First-principles data

formula  symmetry  system  functional  remark  result
Li8N2Te  I41md  N_i  DFT-HSE06  further charges may be stable  (+1/0) thermodynamic transition level above the valence band edge 1.49 eV; (+1/0) thermodynamic transition level below the conduction band edge 1.90 eV; (0/−1) thermodynamic transition level above the valence band edge 2.25 eV; (0/−1) thermodynamic transition level below the conduction band edge 1.13 eV; (−1/−3) thermodynamic transition level above the valence band edge 3.04 eV; (−1/−3) thermodynamic transition level below the conduction band edge 0.35 eV
Sc2TeO6  P42/mnm  F on O's site, site 4f at 0.29 0.29 0  r²SCAN with HSE06 band edges  -  E_ZPL (hole capture, initial charge -1) 2.73 eV; relaxation energy for hole capture in charge state -1 1.08 eV; ⟨ħω⟩ (h⁺ capture, initial q = -1) 72 meV; Huang–Rhys factor (lower bound) for hole capture in the -1 charge state 15.0; classical hole capture barrier from the configuration coordinate diagram (initial charge -1) 0.63 eV; PL peak position for radiative hole capture by the -1 charge state 1.65 eV
Zr3O3N2  Cmcm  N_O, 4c position, (x, y, z) = (0, 0.75, 0.25), growth chemical potentials minimizing the defect's E_form  r²SCAN with HSE06 band edges  further charges may be stable  formation energy in the 0 charge state with the Fermi level at the valence band maximum 1.89 eV; formation energy in the -1 charge state with the Fermi level at the valence band maximum 2.32 eV
La2Zn2SbAsO2(102) surface  P4mm  O-terminated, with Zn and Sb beneath, from the bulk band edges  DFT-r2SCAN  -  E_vac − E_VBM 3.6 eV
Li15Pd4  I-43d  dilute solid solution of copper  DFT-r2SCAN  it replaces Li; with a chemical potential of -0.05 eV for the replaced atom  solution energy relative to the elemental solute 0.14 eV
TaWB(110) surface  Cmcm  terminated by a half-occupied layer of W, with B beneath and, on the other side, terminated by a half-occupied layer of W, with Ta beneath  DFT-r2SCAN  -  γ_avg 4.28 J/m²; mean direction-averaged surface stress (tensile positive) 3.2 N/m
Ag2CuAsS4(110) surface  I-4  S-terminated, with AgCu beneath, from the bulk band edges  DFT-HSE06  -  E_vac − E_VBM 6.5 eV
Sr3ZnPtO6  R-3c  V_O  r²SCAN with HSE06 band edges  further charges may be stable  number of unpaired electrons (q = +2) 0.00; number of unpaired electrons (q = +1) 1; number of unpaired electrons (q = 0) 0.00
Ca2ZrO4  Pbam  interstitial Ca  r²SCAN with HSE06 band edges  further charges may be stable  (+2/+1) thermodynamic transition level above the valence band edge 4.60 eV; (+2/+1) thermodynamic transition level below the conduction band edge 0.87 eV; (+1/0) thermodynamic transition level above the valence band edge 5.03 eV; (+1/0) thermodynamic transition level below the conduction band edge 0.44 eV
Ga7AlSb8  F-43m  C_Sb, 16e (0.37, 0.37, 0.37)  DFT-HSE06  -  (0/−1) thermodynamic transition level above the valence band edge 0.02 eV; (0/−1) thermodynamic transition level below the conduction band edge 0.91 eV
La5Al3  I4/mcm  V_Al^0, Wyckoff position 8h (0.16, 0.66, 0), in the Al-rich limit  DFT-r2SCAN  -  formation energy E_f 1.6 eV
UPdGe(101) surface  Pnma  PdGe-terminated, with U2PdGe beneath  DFT-r2SCAN  -  Pd surface-atom displacement along the outward normal, referenced to the slab center -0.34 Å; Ge surface-atom displacement along the outward normal, referenced to the slab center -0.16 Å